First-principles data

Si vacancy near the interface of SiO2 on the (0001) and (000-1) faces of 4H-SiC, 1.3 Å beneath the SiO2-covered (000-1) C face of 4H-SiC, interface 2, site coordinated to 4 C
functional: HSE
remark: one site in one model; the defect moves or rebonds away from this site; this method missed its lab check
E_opt(+2 → +1) above EV of 4H-SiC: 1.63 eV
energy gained by relaxing the defect in charge state +1 from the geometry of charge state +2: 0.43 eV
E_opt(+1 → +2) above EV of 4H-SiC: 0.74 eV
energy gained by relaxing the defect in charge state +2 from the geometry of charge state +1: 0.45 eV
ΔQ = (Σ mi ΔR_i²)^½ between charge states +2 and +1: 0.8 amu^½ Å